the electron-induced heterolytic cleavage PdF3 → PdF2⁺ + F⁻ in the gas phase was studied in PBE0-D3(BJ)//ωB97X-D3(BJ) (remark: not checked against measurements; a ground state's spin is unsure), where its thermodynamic threshold (T = 0 K) equals 10.04 eV.
the gas-phase dissociative ionization e⁻ + AlCl2(OMe) → AlCl(OMe) + Cl⁺ + 2 e⁻ was studied in PBE0-D3(BJ)//ωB97X-D3(BJ) (remark: not checked against measurements), where its thermodynamic threshold (T = 0 K) equals 17.86 eV.